Computed values

Bi substituting for As in rock-salt InAs (Fm-3m) (1 in 16) was studied in r²SCAN+SOC (remark: doubtful), where its DOS near EF (about ±0.4 eV) equals 0.498 states/eV per atom.